DFT results

1. Ag2CdTiSe2Te2 (Fmm2): PET-OMAD-S (machine-learned potential) (remark: without LO-TO splitting) ω_max(Γ) 317 cm-1
2. tetragonal ZrSc2Zn (P4/mmm, No. 123): PET-MAD-S 1.6 (machine-learned potential) B0 65 GPa
3. rhombohedral PbB2SiO6 (R-3, No. 148), on the lattice of PbB2GeO6: PBEsol (remark: without LO-TO splitting) ω_max(Γ) 1183 cm-1
4. W2Zr2S7Se (P3m1): LDA electronic DOS in a window of about ±0.4 eV centered on the Fermi energy 0.280 states/eV per atom
5. monoclinic Ta2Y5O12 (C2/m, No. 12): HSE06 (remark: doubtful: a missing or small moment may come from starting with too little spin, or none) computed energy gap 0.0 eV
6. monoclinic Ag4Ge2S4TeSe (Cm, No. 8): PBEsol (remark: doubtful) reciprocal of the direction-averaged inverse hole effective mass 0.157 m₀
7. hexagonal Sc2HfB6 (P6/mmm, No. 191): MACE-MPA-0 (machine-learned potential) B0 223 GPa
8. rhombohedral La4Ba2SO7 (R3m, No. 160): HSE06 computed energy gap 4.7 eV
9. hexagonal nickel nitride, +2.4% biaxial strain in the (10-10) plane: r2SCAN computed energy gap 0.0 eV
10. IrBiS (P213): r2SCAN mean atomic volume 20 Å³ per atom
11. cubic PtNbHf2 (Fm-3m, No. 225): PBEsol lowest ω_opt(Γ) (< 0 if imaginary) 132.6 cm-1, electron-phonon mass enhancement parameter λ 0.461, mean free path of electrons at 300 K 4.293 nm
12. chalcopyrite magnesium silicon arsenide, -3% biaxial strain in the (001) plane: LDA lowest ω_opt(Γ) (< 0 if imaginary) 65.20 cm-1
13. trigonal La2BaSe3 (P-3m1, No. 164): WC electronic DOS in a window of about ±0.2 eV centered on the Fermi energy 0.466 states/eV per atom
14. monoclinic Zn5S3Te2 (C2, No. 5), +3% uniaxial strain along [010]: HSE06 computed smallest valence-to-conduction band gap at the same k-point 2.383 eV, strain energy 3.448 meV per atom, uniaxial tensile stress (negative in compression) 1.637 GPa
15. cubic Cr2Ta (Fd-3m, No. 227): r2SCAN lowest ω_opt(Γ) (< 0 if imaginary) 154.9 cm-1
16. GaAlN2 (P4/mmm): PET-OMat-S (machine-learned potential) lowest ω_opt(Γ) (< 0 if imaginary) 220.3 cm-1
17. tetragonal ZnAg2SiTe4 (I-4, No. 82): LDA formation energy -0.1 eV per atom
18. tetragonal InFe2Y3 (P4/mmm, No. 123): PET-OMat-S (machine-learned potential) lowest ω_opt(Γ) (< 0 if imaginary) 50.69 cm-1
19. tetragonal Rh3Ru (I4/mmm, No. 139): optPBE-vdW electronic DOS in a window of about ±0.2 eV centered on the Fermi energy 1.304 states/eV per atom, average Fermi velocity 4.602 10⁵ m/s
20. tetragonal CrPb2O4 (I4/mmm, No. 139): PBEsol electronic DOS in a window of about ±0.2 eV centered on the Fermi energy 0.398 states/eV per atom, electron spin polarization in an energy window around EF 97.26 %, largest atomic spin magnetic moment 1.716 μ_B
21. tetragonal CoTi2 (I4/mmm, No. 139), at 8 GPa: optB88-vdW electronic DOS in a window of about ±0.2 eV centered on the Fermi energy 0.872 states/eV per atom, average Fermi velocity 2.702 10⁵ m/s, largest atomic spin magnetic moment 0.029 μ_B
22. tetragonal LiAu (lithium auride) (P4/nmm, No. 129), 4 + 4 superlattice: AM05 mean atomic volume 17 Å³ per atom
23. monoclinic ReBa2H7 (Cm, No. 8): HISS+SOC computed energy gap 2.6 eV
24. tetragonal Cu3CrAs2 (P-4m2, No. 115): HSE06 formation energy -0.1 eV per atom